First-principles data

When Au₂NiZr₆ (P6̄2m) is calculated with r²SCAN, the unscreened plasma frequency is 2.96 eV, the root-mean-square Fermi velocity is 2.24 ×10⁵ m/s, the resistivity–mean free path product (ρλ) is 14.4 ×10⁻¹⁶ Ω m², the lowest plasma frequency ωp is 2.19 eV, the ωp,max is 4.07 eV and the ρ × λ (best axis) is 8.00 ×10⁻¹⁶ Ω m². We ran r²SCAN on Zn₅Ni₂Y₄ (P2/m) and found that its unscreened plasma frequency is 3.89 eV, its root-mean-square Fermi velocity is 4.13 ×10⁵ m/s, its resistivity–mean free path product (ρλ) is 14.6 ×10⁻¹⁶ Ω m², its lowest plasma frequency ωp is 3.17 eV, its ωp,max is 4.49 eV and its ρ × λ (best axis) is 11.6 ×10⁻¹⁶ Ω m². We ran r²SCAN on AuHf₂ (I4/mmm) and found that its unscreened plasma frequency is 3.80 eV, its root-mean-square Fermi velocity is 6.37 ×10⁵ m/s, its resistivity–mean free path product (ρλ) is 22.2 ×10⁻¹⁶ Ω m², its lowest plasma frequency ωp is 3.21 eV, its ωp,max is 4.06 eV and its ρ × λ (best axis) is 19.3 ×10⁻¹⁶ Ω m². When Zn₃AuRh₂ (P4/mmm) is calculated with r²SCAN, the unscreened plasma frequency is 5.33 eV, the root-mean-square Fermi velocity is 7.80 ×10⁵ m/s, the resistivity–mean free path product (ρλ) is 14.1 ×10⁻¹⁶ Ω m², the lowest plasma frequency ωp is 4.69 eV, the ωp,max is 5.63 eV and the ρ × λ (best axis) is 12.3 ×10⁻¹⁶ Ω m². When Tl₂Pd (I4/mcm) is calculated with r²SCAN, the unscreened plasma frequency is 5.09 eV, the root-mean-square Fermi velocity is 7.24 ×10⁵ m/s, the resistivity–mean free path product (ρλ) is 15.4 ×10⁻¹⁶ Ω m², the lowest plasma frequency ωp is 4.34 eV, the ωp,max is 5.43 eV and the ρ × λ (best axis) is 14.1 ×10⁻¹⁶ Ω m². When MgAg₆F₁₂ (R3̄) is calculated with r²SCAN, the unscreened plasma frequency is 0.61 eV, the root-mean-square Fermi velocity is 0.81 ×10⁵ m/s, the resistivity–mean free path product (ρλ) is 116 ×10⁻¹⁶ Ω m², the lowest plasma frequency ωp is 0.57 eV, the ωp,max is 0.69 eV and the ρ × λ (best axis) is 97.0 ×10⁻¹⁶ Ω m². When Ca3In2Ge3 (Cmcm) is calculated with r²SCAN, the unscreened plasma frequency is 1.85 eV, the root-mean-square Fermi velocity is 3.49 ×10⁵ m/s, the resistivity–mean free path product (ρλ) is 55.8 ×10⁻¹⁶ Ω m², the lowest plasma frequency ωp is 1.62 eV, the ωp,max is 2.13 eV and the ρ × λ (best axis) is 45.2 ×10⁻¹⁶ Ω m². When ThB₄ (thorium tetraboride) (P4/mbm) is calculated with r²SCAN, the unscreened plasma frequency is 4.87 eV, the root-mean-square Fermi velocity is 6.77 ×10⁵ m/s, the resistivity–mean free path product (ρλ) is 14.7 ×10⁻¹⁶ Ω m², the lowest plasma frequency ωp is 4.09 eV, the ωp,max is 6.14 eV and the ρ × λ (best axis) is 9.64 ×10⁻¹⁶ Ω m².